CaB$_{2}$C$_{6}$ (space group Cmmm, orthorhombic) by r2SCAN → mean surface energy of the equilibrium shape 1.62 J/m², share of the equilibrium shape on its main form of face 28 %, flatness of the equilibrium shape 2.18, elongation of the equilibrium shape 1.3, sphericity of the equilibrium shape 0.81, formation energy of a 5 nm particle -0.052 eV per atom
half-Heusler PdYSb by G0W0 with spin-orbit coupling → calculated band gap 0.48 eV
InPF6 (space group R-3m), (02-21) surface by r2SCAN → surface energy 0.10 J/m2
CrHfGe (space group P$\bar{6}$2m, hexagonal) by r2SCAN → volume 16.4 Å³/atom
Lu$_{2}$SI$_{2}$ (space group R$\bar{3}$m, rhombohedral) by r2SCAN → energy of formation -1.67 eV/atom
IrHo (space group Pm$\bar{3}$m, cubic) by r2SCAN (remark: 4f moments left out; the magnetic order is undecided) → net moment 0.00 μB/atom
Rh2SnSb (space group Pmc21) by r2SCAN → density 9.99 g/cm³, energy above competing phases -21 meV/atom, cohesive energy 4.73 eV/atom, states at Fermi level 0.17 per eV per atom
Zr$_{8}$Mg (space group I4/mmm, tetragonal) by r2SCAN → volume 23.2 Å³/atom
AlAuCd$_{2}$S$_{4}$ (space group I$\bar{4}$2m, tetragonal) by r2SCAN → density 5.21 g/cm³, energy above competing phases 69 meV/atom, cohesive energy 3.38 eV/atom
PbRu (space group P2$_{1}$3, cubic) by r2SCAN (remark: the magnetic order is undecided) → largest atomic moment 0.13 μB, magnetisation 0.04 T, lead of parallel spins over the best other order 0.0 meV per magnetic atom
RhRu(100) slab (space group Pmma, orthorhombic) by r2SCAN → surface energy 2.52 J/m2
SrCa4O5 (space group C2/m) by r2SCAN → electronic permittivity by r2SCAN 3.53